DFT results

CoPtNi6 (space group P-6m2, no. 187) by HSE06 (remark: doubtful: the cell isn't fully relaxed) => calculated band-gap energy 0.0 eV
BiAuF6 (space group Fm-3m, no. 225) by r2SCAN (remark: doubtful: it includes the strain energy of another functional's geometry) => formation enthalpy -1.7 eV per atom